Formula, Space group, Case, Theory, Result
NaAgF2, #11, "ε = +2% along [100], all other strain components zero", DD-RSH-CAM, calculated lowest direct bandgap 6.192 eV
ordered SnSe0.5S1.5, #166, under biaxial strain of -2.4% in the (0001) plane, r2SCAN meta-GGA, cell volume per atom 23.6 Å^3/atom
ordered LiMg0.5Cd0.5Bi, #115, -, DFT (PBEsol), cell volume per atom 26.0 Å^3/atom
SrBeSbH, #156, -, PET-MAD-S 1.6 (machine-learned potential), Hill shear modulus 36.65 GPa; Hill Young's modulus E_H 87.66 GPa; elastic stiffness constant C11 112.1 GPa; elastic stiffness constant C12 21.09 GPa; elastic stiffness constant C13 25.10 GPa; elastic stiffness constant C33 72.68 GPa